## the gas-phase dissociative ionization e⁻ + n-C3F7OCH3 → CH3OCF2CFCF3 + F⁺ + 2 e⁻, parent molecule: heptafluoropropyl methyl ether
ωB97M-V//ωB97X-D3(BJ) results
thermochemical onset at 0 K: 22.44 eV

## reaction OAc(g) + e⁻ → CO₂(g) + CH₃⁻(g), parent molecule: the neutral radical of the acetato ligand
CCSD(T)//ωB97X-D3(BJ) results
remark: not checked against measurements
thermochemical onset at 0 K: -0.73 eV

## neutral loss of H₂O on electron ionization of gaseous BH₂(OH₂) (products: BH₂⁺ + H₂O + 2 e⁻)
CCSD(T)//ωB97X-D3(BJ) results
remark: not checked against measurements; the neutral has a lower form
thermochemical onset at 0 K: 8.75 eV

## gas-phase dissociative ionization e⁻ + SbEt2 → SbEt⁺ + C2H5 + 2 e⁻
PBE0-D3(BJ)//ωB97X-D3(BJ) results
remark: not checked against measurements
thermochemical onset at 0 K: 9.91 eV

## gas-phase DEA channel Fe(O₂CH)₂ + e⁻ → Fe(O₂CH)⁻ + O₂CH
B2GP-PLYP-D3(BJ)//ωB97X-D3(BJ) results
remark: not checked against measurements
thermochemical onset at 0 K: 4.13 eV

## gas-phase dissociative ionization e⁻ + Et2S → CH3CH2SCH2CH2 + H⁺ + 2 e⁻, parent molecule: diethyl sulfide
CCSD(T)//ωB97X-D3(BJ) results
remark: not checked against measurements
thermochemical onset at 0 K: 17.85 eV

## electron-impact cracking of GeH₂I gas to GeHI⁺ + H + 2e⁻
PBE0-D3(BJ)//ωB97X-D3(BJ) results
remark: not checked against measurements
thermochemical onset at 0 K: 10.77 eV

## electron-impact cracking of CrOCl₂ gas to CrCl₂⁺ + O + 2e⁻
r2SCAN-D4//ωB97X-D3(BJ) results
remark: not checked against measurements
thermochemical onset at 0 K: 14.58 eV

## electron-induced fragmentation of a free Pd(O₂CH) molecule into a singly charged palladium cation, neutral O₂CH and 2 outgoing electrons
CCSD(T)//ωB97X-D3(BJ) results
remark: not checked against measurements
thermochemical onset at 0 K: 11.40 eV

## gas-phase dissociative electron attachment e⁻ + HfMe(NMe2) → Hf(NMe2) + CH3⁻
CCSD(T)//ωB97X-D3(BJ) results
remark: not checked against measurements; the spin-orbit correction may lower a closed shell slightly too much
thermochemical onset at 0 K: 3.00 eV

## gas-phase dissociative electron attachment e⁻ + NMe2Pr → (CH3)2NCHCH2CH3⁻ + H, parent molecule: N,N-dimethylpropylamine
PBE0-D3(BJ)//ωB97X-D3(BJ) results
remark: not checked against measurements
thermochemical onset at 0 K: 4.10 eV

## gas-phase dissociative ionization e⁻ + StBu → (CH3)2CS + CH3⁺ + 2 e⁻, parent molecule: tert-butanethiyl radical
ωB97M-V//ωB97X-D3(BJ) results
remark: not checked against measurements
thermochemical onset at 0 K: 11.09 eV